Simulation summary

The band of the antisymmetric deformation of GeH3 bonded to Si (2 modes per cell) at the reacting site before the step GeH3* → GeH* + H2(g) (at two bonded surface atoms (Si-GeH3 and Si-H)) on H-terminated Si(110) (apart from the reaction site) (1.3 nm² cell) was studied in DFT-PBEsol (remark: not checked against measurements; rough, from few k-points), where its infrared band strength per cell, summed over the two in-plane axes equals 110 km/mol.

The band of the bend of CH bonded to two C and Hf (mixed with the C-C stretch of CH bonded to two C and Hf; the highest in wavenumber of 5 such; one mode per cell) at the reacting site after the step N-H* + Hf(MeCp)2Me(OMe) → N-Hf(MeCp)2(OMe)* + CH4 on β-Si3N4(0001) with 6.0 NH2 and 6.0 NH per nm² (1.5 nm² cell) was studied in r2SCAN+rVV10 (remark: not checked against measurements; the product may have lower forms), where its IR band intensity per simulation cell (electric field along the surface normal) equals 0.8 km/mol.

Within r2SCAN+rVV10, the band of the N-H stretch of NH bonded to Hf and N (one mode per cell) at the reacting site after the step O-HfCl3* + N2H4 → O-HfCl2(NHNH2)* + HCl (earlier: HfCl4 binds at O-H and loses Cl as HCl) on α-cristobalite SiO2(101) with 4.9 single silanols per nm² (1.6 nm² cell) (remark: not checked against measurements; the product may have lower forms) is found to have an IR band intensity per simulation cell (electric field along the surface normal) of 2.3 km/mol.